the filling of voids (a learned potential's choice of filling) gives Co2P3O10 [P21] (element: Li) a lithium atoms accommodated per host formula unit of 1.